Within a mean-field microkinetic model on rev-vdW-DF2 (worse than guessing on published processes), thermal ALD of Rh on Rh(111) from Rh(hfac)(CO)2, then (CH3)2NNH2 (doses: 10 Pa for 2 s then 100 Pa for 10 s, with 5 s purges, hfac: hexafluoroacetylacetonate) (remark: this model missed its lab check; the model has no sink for the precursor's carbon, so any that stays limits growth; no growth of Rh, with solid C favoured; that may be false, as this functional puts deposition too far uphill; not yet steady) is found to have a net Rh growth per cycle (100 °C) of 0.010 atoms/nm².